Computed values

amorphous SiO2 with 4.1 OH per nm², reaction O-H* + AlMe2(OiPr) → O-AlMe2* + iPrOH (AlMe2(OiPr) = isopropoxodimethylaluminium), 1.45 nm² cell, gas at 10 Pa by transition-state theory on rev-vdW-DF2//r2SCAN+rVV10 (remark: not checked against measurements; an upper limit; one patch of a glass that a learned potential made; the slab has a lower form) => Arrhenius activation energy for product desorption into the gas phase at 250 °C 0.75 eV, decadic logarithm of the rate constant for release of the gaseous product from the surface in s⁻¹ at 250 °C 9.7